* Rh(CH3C(O)CHC(CH2)O)(acac)* → Rh(acac)* + CH3C(O)CHC(CH2)O* on the Rh(100) surface, acac: acetylacetonate: rev-vdW-DF2 (remark: DFT didn't follow the whole path) Rh-O distance in the transition state (breaking bond) 2.15 Å, magnitude of the transition state's imaginary frequency (rigid slab) 138 cm-1, net Bader charge on the adsorbate in the transition state -0.79 e, zero-point correction to the forward barrier -0.09 eV